Simulation summary

Within DFT-PBEsol, ordered In0.5Al0.5As0.5Sb0.5 in R3m is found to have a lattice constant a of 4.337 Å and a lattice constant c of 21.12 Å.

the (0001) hexagonal lanthanum chloride surface in P6_3/m (6.5 Å thick) was studied in DFT-PBE (remark: doubtful: it includes the strain energy of another functional's geometry), where its surface energy equals 0.37 J/m2.

the (0001) alpha-alumina surface in R-3c (4.4 Å thick) was studied in PW91 (remark: doubtful: it includes the strain energy of another functional's geometry), where its surface energy equals 1.70 J/m2. In experiments on Al2O3 (R-3c), the mean surface energy is 1 J/m² (from equilibrium with liquid nickel, sessile drop).

the (11-20) In2AlNP2 surface in P3m1 (5.8 Å thick) was studied in RPBE, where its theoretical smallest direct gap equals 0.777 eV.

Within DFT (r2SCAN), RuCoAl2 in I4/mmm (remark: doubtful) is found to have a density of states within about 0.4 eV of the Fermi level of 0.419 states/eV per atom.

Within DFT-PBE, BaPbSSe in R3m is found to have a hole mass (harmonic mean over directions) of 0.423 m_e.

The (11-20) surface of Be2Cd2HgTe5 in R3m (8.6 Å film) was studied in PBE+D3(BJ) (remark: doubtful: it includes the strain energy of another functional's geometry), where its surface energy equals 0.34 J/m2.

Within r²SCAN+D3(BJ)-ATM, a Hf substitutional on Pa in protactinium pentachloride in C2/c (doped with 16.7% hafnium) is found to have a theoretical widest gap near the Fermi level of 2.083 eV and a theoretical gap between filled and empty levels of 0.285 eV.

Within DFT-PBE, the (0001) iron(III) sulfide surface in R-3c (9.3 Å thick) (remark: doubtful) is found to have a surface energy of 1.14 J/m2.

Within DFT-PBEsol, the (111) fcc aluminum surface (7.0 Å thick) is found to have a surface energy of 0.93 J/m2. In experiments on Al (Fm-3m), the mean surface energy is 1.08 J/m² (at the melting point).

A 2D sheet of CdI2-type manganese(II) iodide (1-layer-thick film) was studied in HSEsol (remark: not the ground state), where its largest spin moment on one atom equals 4.520 μB.

AlB3N2P2 in Cm was studied in PET-OMAD-S+D3(BJ) (machine-learned potential), where its energy of formation equals -0.32 eV/atom.